Simulation summary

## bare Co(0001) surface, reaction C6H6N* + H2O → aniline + OH* at a full inhibitor layer of aniline (bound by aniline → C6H6N* + ½ H2; 2.0 per nm²), 1.47 nm² cell
r²SCAN+rVV10 results
remark: an unconfirmed saddle; the reference surface isn't in its lowest form; the saddle covers only part of the step; the top comes before the co-reactant splits
TS imaginary frequency (lower bound): 46 cm-1

## amorphous SiO2 with 4.1 OH per nm², reaction O-H* + O-Si(nPr)(OMe)2* → (O)2Si(nPr)(OMe)* + MeOH (later ligand exchange; following O-H* + Si(nPr)(OMe)3 → O-Si(nPr)(OMe)2* + MeOH; the grafted Si is bonded to one O of the surface), 1.45 nm² cell
r²SCAN+rVV10 results
remark: one patch of a glass that a learned potential made; the saddle covers only part of the step
lower limit of the transition-state imaginary frequency: 739 cm-1